Computed values

Compound & Space group & Case & Theory & Remark & Result \\
\hline
F6 Ge1 K2 Mn1 & R-3 & In_{Ge}, on 1 of 4 sublattice sites & r²SCAN & - & total spin moment ms of the cell 19 μ_B; maximum local spin moment 4.380 μ_B \\
Hf2 Ni1 Si2 & C2/m & (010) facet, film thickness 7.7 Å & GGA-PBEsol & - & calculated band-gap energy 0.00 eV \\
C1 Si4 & I4_1/amd & As_{Si} (next to 2 C), on 1 of 40 sublattice sites & rMS-RPBEl & - & DOS near EF (about ±0.4 eV) 0.137 states/eV per atom \\
Co1 Fe1 Mn2 & R3m & (11-20) facet, film thickness 4.9 Å & HSEsol & - & magnetic moment 3.15 Bohr magnetons per atom \\
Cd1 N2 Si1 & Pna2_1 & - & r²SCAN+SOC & - & calculated band-gap energy 2.02 eV \\
Ca2 In1 Zn3 & Cm & (010) facet, film thickness 9.1 Å & optPBE-vdW & doubtful: it includes the strain energy of another functional's geometry & surface energy 0.91 J m⁻² \\
Al4 Cu2 Ir1 Ni1 & Cmm2 & neutral Ir_{Ni}, 32-atom supercell & r²SCAN+rVV10 & - & DOS near EF (about ±0.4 eV) 0.231 states/eV per atom \\
PtPdTe3Se & - & neutral Te vacancy (site 1 of 3) in a sheet, 24-atom cell & BEEF-vdW & doubtful & electron work function 5.62 eV \\
Ca1 Ga2 Ni2 & I4/mmm & neutral Vac_{Ca}, 25-atom supercell, elemental reference states & r²SCAN & - & E_f 3.50 eV \\
Cu5 Ni1 Pt4 & - & (100)-cut slab, approximately 13 Å thick, indexed in the ordered unit cell, with Ru on the outermost Cu sites & HSE & - & magnetic moment 0.48 Bohr magnetons per atom \\
In1 La2 N1 Sr1 & P4/mmm & neutral Vac_{Sr}, 30-atom supercell & r²SCAN & - & DOS near EF (about ±0.4 eV) 0.534 states/eV per atom \\
Al4 As3 In1 P2 & Cm & (010) facet, film thickness 4.0 Å & GGA-PBEsol & - & calculated band-gap energy 1.90 eV \\
AuAg7 & Fm-3m & - & r²SCAN+SOC & - & DOS near EF (about ±0.4 eV) 0.263 states/eV per atom \\
Ge1 Ni3 Se4 & I-42m & neutral Se_{Ge}, 32-atom supercell & r²SCAN & - & average displacement of first-nearest-neighbor atoms away from the defect site 0.160 Å; largest displacement magnitude among host-lattice atoms 0.176 Å \\
tetragonal Pt3Al & P4/mbm & Rh_{Al}, on 1 of 8 sublattice sites & OFR2 & doubtful: it includes the strain energy of another functional's geometry & substitution energy E_sub 3.89 eV \\
ordered In0.2Al0.8Sb & I-4m2 & (100) facet, film thickness 8.8 Å & revTPSS & doubtful: it includes the strain energy of another functional's geometry & surface energy 0.52 J m⁻² \\